{"compound": "C", "space_group": "Fd-3m", "system": "Ge on C's site next to interstitial C, charge -2, Cs symmetry", "method": "r2SCAN", "remark": "the defect has a further local mode, which wasn't calculated", "mean separation of the defect's carbon atom from 2 neighbouring carbon atoms [angstrom]": 1.348, "net spin magnetic moment [Bohr magnetons]": 0}